r2SCAN on HSE06 geometries predicts that Ga on Zr's site next to Ge on Zr's site in monoclinic ZrO2 (P21/c) (charge 0, spin 1/2, about C1 symmetry, nucleus: Zr with 7 O at 2.02 to 2.37 Å, 2.37 Å from the atom with the most spin) (remark: a lower, rearranged state exists; the sign means little, as η is near 1) has a ⁹¹Zr quadrupole coupling constant C<sub>Q</sub> of -47.8 MHz.